First-principles data

## LaV$_2$B$_2$ (space group No. 139)
SCAN results
density of states within about 0.2 eV of the Fermi energy: 0.705 states/eV per atom